Simulation summary

Crystal, Space group, Case, Functional, Remark, Result
amorphous indium gallium zinc oxide with an atomic ratio of In:Ga:Zn = 2:3:1, -, "In atom (bonded to 5 O; 3.53 Å from the defect) at interstitial H (charge -1; as H on metal; nearest metals Ga at 1.7 Å, Zn at 1.7 Å, Ga at 2.5 Å, In at 3.5 Å and In at 3.6 Å)", HSE06 on r2SCAN geometries, "such values missed their lab check, which had only other elements; a learned potential made the glass; usually not the lowest form at this charge; includes a lasting rearrangement of the glass", quadrupole coupling constant C_Q of ¹¹⁵In 283 MHz
Mo(110) with one threefold-site O atom per two top-layer Mo atoms (2×1 periodicity), -, "O atom (in ClMoO2; bonded to Mo, and to Mo of the surface) of the adsorbed product of the step MoO2Cl2 → MoO2Cl* + Cl*, surface concentration Γ = 0.89 nm⁻²", RPBE ΔSCF on r2SCAN+rVV10 geometries, "its lab check passed, but had no case like this; the product may have lower forms", "binding energy of the O 1s photoemission line (zero at the Fermi level, calibrated using one measured line) 530.16 eV"
"H interstitial (H_i) near the interface, o-Hf0.5Zr0.5O2(100) on a-Al2O3", -, "depth 6.4 Å in o-Hf0.5Zr0.5O2 (from interface 1), 1 O neighbours at q = +1, 1 Hf + 2 Zr neighbours at q = -1", TASK, one site in one model; the same calculation in HSE06 missed its lab check, (+1/-1) charge transition level above the VBM of orthorhombic Hf0.5Zr0.5O2 3.38 eV
"MgZnO2:Sn (space group Pmc2₁) with Sn substituting 12.5% of Mg, [Sn_Mg] = 2.6×10²¹ cm⁻³", -, "ordered alloy, neutral dopants in a periodic supercell, undoped r2SCAN lattice parameters, without SOC", LAK on r2SCAN geometries, not checked against measurements; the host is distorted throughout the cell; the conduction band edge is ill-defined, doping-induced shift of the lowest level of the split conduction band edge -1.851 eV; lowest-sublevel spectral weight of the split conduction band minimum (CBM) 41 %; change in energy on doping of the second-lowest level arising from the conduction band edge splitting 1.014 eV; spectral weight of the second-lowest level formed by splitting of the conduction band edge Ec 53 %
"Pca2₁ ZrO2 with 3.12% Be on cation sites, compensated by vacancies on 1.56% of O sites", -, "(001)-oriented film at -2% epitaxial strain, biaxial, one Zr31BeO63 special quasirandom structure, uniform switching through the t-phase", r2SCAN+rVV10, -, average anion displacement relative to the cations 0.558 Å; effective anion charge averaged over the switching path -2.06 e
zinc-blende aluminum phosphide, "F-43m, cubic", Bi substitutional on Al, DFT (r2SCAN), -, N_unpaired (q = +2) 0.0; N_unpaired (q = +1) 1; N_unpaired (q = 0) 0.0; μ_Bi in the PAW sphere at defect charge state q = +1 0.01 Bohr magnetons
a-In-Zn-O (cation ratio In:Zn = 1:2), -, "O atom (bonded to 2 In and 2 Zn; 3.61 Å from the defect) at an O vacancy (charge +2; the missing O was bonded to 4 Zn; nearest metals Zn at 2.0 Å, Zn at 2.4 Å, Zn at 2.8 Å, Zn at 2.8 Å and Zn at 3.1 Å)", DFT (r2SCAN), "not checked against measurements; a learned potential made the glass; includes a lasting rearrangement of the glass; without the cell's charged background, about 0.2 eV higher per unit of positive charge; with the core hole its sign may differ", initial-state contribution to the O 1s binding energy shift from the average over O atoms in the defect-free film -0.15 eV; initial-state O 1s core-level binding energy shift relative to the same atom in the defect-free structure 0.48 eV
gas-phase dissociative ionization e⁻ + Si(OH)(OMe)3 → Si(OMe)3⁺ + OH + 2 e⁻, -, -, CCSD(T)//ωB97X-D3(BJ), not checked against measurements, "Eth (thermochemical, 0 K) 11.97 eV"
diffusion of the pair of substitutional Sn and a vacancy on Cu sites along the (211) twin boundary in θ-CuAl2, -, -, DFT-PBEsol, "not checked against measurements; the defect's lowest form includes an antisite, and might come apart; a path might leave an antisite behind; a lower path may exist", "activation energy for migration along [01-1] 1.65 eV; in-plane migration barrier perpendicular to [01-1] 1.65 eV; minimum migration barrier over directions, relative to the bulk value 0.20 eV; migration barrier in the easiest direction minus the bulk's, plus the segregation energy -0.41 eV"
intermediate in the gas-phase exchange of ligands between TaCl5 and In(CH3)3 to give Ta(CH3)Cl4 and In(CH3)2Cl, -, "on the singlet surface but off the reaction path, with the old bonds as well as the new", PW6B95-D3(BJ)//ωB97X-D3(BJ), not checked against measurements, enthalpy relative to the separated reactants at 298 K -69.4 kJ mol⁻¹
SiH2I2(ad) → SiH2I(ad) + I(ad) on Co/Si-terminated CoSi(100) precovered with CO at 3.4 × 10¹⁴ cm⁻², -, lateral cell area: 1.17 nm², harmonic transition-state theory on rev-vdW-DF2, this method missed its lab check on clean surfaces' barriers, "log10 of the reverse rate constant in s⁻¹ at 300 °C, per site at unit coverages 1.9; log10 of the reactive uptake coefficient at 300 °C, excluding site blocking by the layer 0.0"
Ti–N bond breaking by acid (H3O⁺) hydrolysis at an oxidized titanium nitride surface in water (cluster model: TiF3-NHTi(OH)3), -, "3 extra explicit H2O, [etchant] = 1 M, hydrolysis pathway", PBE0-D3(BJ)/SMD//B3LYP-D4, "this method missed its lab check; the metal has fewer neighbors than in many solids, so may react far more easily than its film; the metal may hold too few waters; ωB97M-V's barriers on metals are below measured ones; forms with a further bridge, which can be much lower, were left out", maximum Gibbs energy rise from the reactants or any minimum to a later transition state at 25 °C 37.3 kJ mol⁻¹; log10 of the per-bond transition state theory rate in s⁻¹ at 25 °C in 1 M etchant 6.3
"TiF3-NH2 + HCl reaction in water (Ti–N cleavage, cluster model of an oxidized Ti nitride surface)", -, "1 M pre-complexed etchant, +3 explicit H2O, new metal-ligand bond forms first", DLPNO-CCSD(T)/CBS//B3LYP-D4 plus ωB97M-V/SMD solvation, "this method missed its lab check; the metal has fewer neighbors than in many solids, so may react far more easily than its film; the metal may hold too few waters; ωB97M-V's barriers on metals are below measured ones", maximum Gibbs energy rise from the reactants or any minimum to a later transition state at 25 °C 66.4 kJ mol⁻¹; common logarithm of the transition-state theory (TST) rate per bond per second with 1 molar pre-associated etchant at 25 °C 1.2
wurtzite-type GaN with indium substituted on 8.33% of the cation sites, -, "uniform switching path through layered-hexagonal, (0001) film, ε_biax = +1%, one quasirandom Ga44In4N48 cell", r2SCAN+rVV10, -, average anion displacement relative to the cations 1.250 Å; effective anion charge averaged over the switching path -3.00 e
"2H-MoTe2:V (P63/mmc, [V] = 4.1×10²⁰ cm⁻³, 3.12% of Mo sites)", -, "layered bulk crystal, periodic neutral dopants, pristine r2SCAN+rVV10 cell, no SOC", LAK on r2SCAN+rVV10 geometries, the same calculation in HSE06 missed its lab check; the sampled k-points may miss some valleys, "hole effective mass from the plasma frequency (undoped host in jellium, same p) 1.15 m0; ħω_p (unscreened, undoped host with jellium background, equal hole density) 0.698 eV"
SiMe2(NMe2)2 adsorbed on bare wurtzite ZnO(10-10), -, molecularly adsorbed at 0.75 per nm², r2SCAN+rVV10, -, net atoms-in-molecules (Bader) charge on the adsorbate 0.19 e; E_vac(after adsorption) − E_vac(before adsorption) -1.42 eV
five-coordinate site of ScF3(100), -, "reaction Sc* + 3 F* + 2 Hdmae(g) → Sc vacancy + ScF(dmae)2(g) + 2 HF(g) (dmae = 2-dimethylaminoethoxide) at a top Sc atom (originally bonded to 5 F), A = 1.62 nm² per surface cell", HSE06-D3(BJ)//r2SCAN+rVV10, r2SCAN+rVV10 missed its lab check on which materials etch; includes a rearrangement of the surface; the vacancy's form may be peculiar to r2SCAN+rVV10, overall energy of reaction per atom etched 5.24 eV
alpha-Al2O3, "R-3c, No. 167", "Zn_Al-Y_Al pair, charge +2, spin 3/2, about C1 symmetry, nucleus: O with 2 Al at 1.89 to 1.90 Å, 1 Zn at 2.05 Å and 1 Y at 2.12 Å, 2.61 Å from the atom with the most spin", hybrid DFT (HSE06), "the ground state is unsure; the sign means little, as η is near 1", CQ(¹⁷O) 3.42 MHz; EFG asymmetry (Vxx − Vyy)/Vzz 0.96
C_O + H near the interface of amorphous Al2O3 on amorphous In3GaZn2O8, -, 2.3 angstroms inside the In3GaZn2O8 (amorphous) from interface 1, hybrid DFT (HSE06), one site in one model; a metastable level; the glass itself may hold the carrier; this method missed its lab check, defect level (0/-1) above EV of a-In3GaZn2O8 2.18 eV
aqueous cleavage of the Ge-O bond of Ge(GeH3)3-OH (a cluster model of germanium) by OH⁻, -, "extra explicit waters: 3, etchant: 1 M, mechanism: associative", ωB97M-V/SMD//B3LYP-D4, this method missed its lab check, "reactant complex (RC) electronic energy relative to infinitely separated reactants -54.0 kJ mol⁻¹; electronic energy of INT (adduct) relative to infinitely separated reactants -36.1 kJ mol⁻¹; ΔE(TS2, Ge–O cleavage + H transfer) vs. separated reactants -24.3 kJ mol⁻¹; relative electronic energy of the product complex (separated reactants set to zero) -54.1 kJ mol⁻¹"
zinc-blende AlAs, F-43m, "Si on Al's site next to Si on Al's site, charge 0, Cs symmetry, atom: the defect's Si with the longer distance to its nearest As, with 3 As and 3 Al as neighbours", DFT (r2SCAN), "the defect has a further local mode, which wasn't calculated", highest local vibrational mode (LVM) frequency with only this atom allowed to move 327 cm⁻¹; single-atom vibrational frequency along the axis of intermediate stiffness with all other atoms frozen 326 cm⁻¹; Einstein-oscillator wavenumber ν̃_E for one atom vibrating along its axis of smallest force constant in an otherwise rigid lattice 224 cm⁻¹
anatase-structured TiO2–SnO2 ordered as a (001) superlattice, -, "fully relaxed I41/amd cell, repeat of 2 + 1 cation layers", r2SCAN+rVV10, not checked against measurements, ⟨Ti–X⟩ bond length 1.961 Å; shortest Ti bond length 1.949 Å; effective co-ordination number of titanium 6; largest deviation of Ti from its ideal lattice site 0.08 Å; ⟨Sn–X⟩ bond length 2.027 Å; shortest Sn bond length 1.993 Å
wurtzite GaN, -, "B_Ga-B_Ga pair, charge +1, C1 symmetry, local vibrational mode: the 5th highest of 13 found about its light atoms", DFT (r2SCAN), further local modes may be missing; may lie within the host's longitudinal optical band, harmonic frequency shift Δω of the defect with a ¹⁰B–¹⁰B pair relative to ¹¹B–¹¹B 16.7 cm⁻¹
CN4Si2, "Aea2, No. 41", Au_Si, r2SCAN with HSE06 band edges, -, zero-phonon energy for electron capture at a centre of charge -1 3.03 eV; reorganisation energy λ for electron capture by a centre of charge -1 0.74 eV; mean phonon energy ħω for electron capture at q = -1 81 meV; classical energy barrier to non-radiative electron capture by the defect in charge state -1 1.77 eV; emission bandwidth at room temperature for electron capture by a center of charge -1 0.60 eV